Computed values

Formula & Theory & Remark & Electron barrier [eV] & Hole barrier [eV] \\
\hline
P63/mmc Cr2AlC(10-10) on R-3m RbTmO2(10-14) & r2SCAN+rVV10 with HSE06 band edges & this method failed a lab check: a barrier's change between two metals on one substrate; 4f levels left out & 1.76 & 3.36 \\